trigonal Cd5S3Se5Zn3 in P3m1, no. 156 / GGA-PBEsol / ΔHf: -0.59 eV per atom
tetragonal Sr4Te5Y in I4/m, no. 87 / GGA-PBEsol / DOS near EF (about ±0.4 eV): 0.311 states/eV per atom
tetragonal Ag2AlY3 in P4/mmm, no. 123 / r²SCAN / cell parameter a: 3.607 angstrom / c-axis lattice parameter: 10.95 angstrom / density: 5.938 g/cm³ / average nearest-neighbour interatomic distance: 3.124 angstrom / mean bond length at the Al site for 8-fold coordination: 3.135 angstrom
alpha-AgGaO2 in R-3m, Sb substituting for Ag, 1 in 7 / SCAN+rVV10 (remark: doubtful) / total spin magnetic moment of the cell: 0.291 μB / maximum site-projected spin moment: 0.053 μB